ordered Ga0.75Al0.25P in No. 215, Ba-for-Al substitution (Ba_Al), alloy with an ordered atomic arrangement by HSE06 (remark: a charge may not be stable; a further charge may be stable; not checked against measurements) -> upper limit of the stable charge-state range 1 e
ordered GeSe0.25S0.75 in No. 2, Cl-for-S substitution (Cl_S), ordered alloy, Wyckoff position 2i, coordinated by 3 Ge at an average distance of 2.44 Å by HSE06 (remark: this method missed its lab check) -> upper limit of the stable charge-state range 1 e, lowest stable net charge -1 e
normal spinel MgAl2O4, Pd-for-Mg substitution (Pd_Mg) by r²SCAN with HSE06 band edges (remark: a charge may not be stable; the carriers may be the host's own) -> upper limit of the stable charge-state range 3 e
fluorite CeO2, Se-for-O substitution (Se_O) by r²SCAN with HSE06 band edges (remark: a further charge may be stable) -> upper limit of the stable charge-state range 6 e, lowest stable net charge 0.00 e
MgZnO2 in Pmc21, Pb on Mg's site, an ordered alloy by HSE06 (remark: a further charge may be stable) -> upper limit of the stable charge-state range 2 e, lowest stable net charge 0.00 e
zinc-blende AlP in F-43m, Au on Al's site by HSE06 -> upper limit of the stable charge-state range 1 e, lowest stable net charge -2 e
ordered Hf0.5Zr0.5O2 in No. 2, Sr-for-Zr substitution (Sr_Zr), alloy with an ordered atomic arrangement by r²SCAN with HSE06 band edges (remark: a further charge may be stable) -> upper limit of the stable charge-state range 0.00 e, lowest stable net charge -2 e
corundum-type Ga2O3, Ce-for-Ga substitution (Ce_Ga) by HSE06 (remark: a charge may not be stable; the carriers may be the host's own; a further charge may be stable; not checked against measurements) -> upper limit of the stable charge-state range 2 e
ordered Mg0.25Zn0.75Se in No. 215, Ag-for-Zn substitution (Ag_Zn), alloy with an ordered atomic arrangement by HSE06 -> upper limit of the stable charge-state range 1 e, lowest stable net charge -1 e
zincblende BP, Nb-for-B substitution (Nb_B) by HSE06 -> upper limit of the stable charge-state range 2 e, lowest stable net charge 0.00 e
cristobalite-like GeSe2 in No. 122, Ir-for-Ge substitution (Ir_Ge) by DD-RSH-CAM (remark: a further charge may be stable) -> upper limit of the stable charge-state range 1 e
BiSbTe3 in No. 10, Co-for-Bi substitution (Co_Bi), alloy with an ordered atomic arrangement by r²SCAN+rVV10 with HSE06 band edges (remark: a further charge may be stable; this method missed its lab check) -> upper limit of the stable charge-state range 0.00 e
zincblende ZnSe, Ar at an interstitial site (Ar_i) by HSE06 (remark: the carriers may be the host's own; a lower state may be missing; this method missed its lab check) -> upper limit of the stable charge-state range 2 e, lowest stable net charge 0.00 e
orthorhombic Sb2Se3 in Pnma, Te on Se's site, on the 4c site with 3 Sb neighbours at a mean 2.87 Å by DD-RSH-CAM (remark: a charge may not be stable; a further charge may be stable) -> upper limit of the stable charge-state range 2 e, lowest stable net charge 0.00 e
α-Bi2Te3, Ta at an interstitial site (Ta_i) by DD-RSH-CAM (remark: a lower state may be missing; a charge may not be stable; a further charge may be stable; this method missed its lab check) -> upper limit of the stable charge-state range 4 e
diamond cubic Si, substitutional Pd (Pd_Si) by r²SCAN with HSE06 band edges (remark: a charge may not be stable) -> upper limit of the stable charge-state range 2 e